DFT results

## a-SiO₂ (4.1 OH/nm²), reaction [C4H9O3P]H* + Hf(NEtMe)4 → [C4H9O3P]Hf(NEtMe)3* + HNEtMe (Hf(NEtMe)4 = tetrakis(ethylmethylamido)hafnium) at a full inhibitor layer of butylphosphonic acid (bound by BuPO3H2 + OH* → PC4H10O3* + H2O; 3.4 per nm²), in-plane cell area 1.45 nm², pressure of the gas 10 Pa
transition-state theory on HSE06-D3(BJ)//r²SCAN+rVV10 results
remark: not checked against measurements; a chelated product may be lower; from a constrained structure, not a true saddle; one patch of a glass that a learned potential made; the slab has a lower form; the top may be a constrained point on the way into the layer; with estimated vibrations
log10(net TOF / s⁻¹) at 150 °C, without competing reactions: -6.4
log10(net TOF / s⁻¹) at 250 °C, without competing reactions: -6.6
log10(net TOF / s⁻¹) at 350 °C, without competing reactions: -6.7

## a-Si₃N₄ slab terminated by NH₂ (4.3 nm⁻²) and NH (4.3 nm⁻²), reaction N-H* + Hf(NMe2)4 → N-Hf(NMe2)3* + HNMe2 (Hf(NMe2)4 = tetrakis(dimethylamido)hafnium) at a full inhibitor layer of acetylacetone (enol) (bound by Hacac + NH2* → C5H7O2* + NH3; 3.4 per nm²), in-plane cell area 1.16 nm², pressure of the gas 10 Pa
transition-state theory on optB88-vdW//r²SCAN+rVV10 results
remark: not checked against measurements; from a constrained structure, not a true saddle; its edge-sharing tetrahedra may be unusually reactive; one patch of a glass that a learned potential made; the final products' energy is unknown; the slab has a lower form; with estimated vibrations
log10(net TOF / s⁻¹) at 150 °C, without competing reactions: -63.9
log10(net TOF / s⁻¹) at 250 °C, without competing reactions: -52.9
log10(net TOF / s⁻¹) at 350 °C, without competing reactions: -45.5

## a-HfO₂ (6.7 OH/nm²), reaction O-[C3H9Si]* + HfCp(NMe2)3 → O-Hf(C5H5)(NMe2)2* + [C3H9Si]NMe2 (HfCp(NMe2)3 = (cyclopentadienyl)tris(dimethylamido)hafnium) at a full inhibitor layer of (dimethylamino)trimethylsilane (bound by SiMe3(NMe2) + H* → SiC3H9* + C2H7N; 2.5 per nm²), in-plane cell area 1.19 nm², pressure of the gas 10 Pa
transition-state theory on ωB97M-V//r²SCAN+rVV10 results
remark: not checked against measurements; a higher saddle may lie on the way; from a constrained structure, not a true saddle; one patch of a glass that a learned potential made; other bonds change too; the separated products may be too high; the true top may be higher; with estimated vibrations
log10(net TOF / s⁻¹) at 150 °C, without competing reactions: -25.5
log10(net TOF / s⁻¹) at 250 °C, without competing reactions: -22.0
log10(net TOF / s⁻¹) at 350 °C, without competing reactions: -19.6

## clean (110) surface of tungsten, reaction C2H3O2* + H2O → AcOH + OH* at a full inhibitor layer of acetic acid (bound by AcOH → C2H3O2* + ½ H2; 7.4 per nm²), in-plane cell area 1.48 nm², pressure of the gas 10 Pa
transition-state theory on r²SCAN+rVV10 results
remark: this method missed its lab check on layers' densities and losses; a higher saddle may lie on the way; an unconfirmed saddle; an upper limit; the loss may only thin the layer
log10(net TOF / s⁻¹) at 150 °C, without competing reactions: -24.5
log10(net TOF / s⁻¹) at 250 °C, without competing reactions: -19.8
log10(net TOF / s⁻¹) at 350 °C, without competing reactions: -16.6
log10(net TOF / s⁻¹) at 450 °C, without competing reactions: -14.3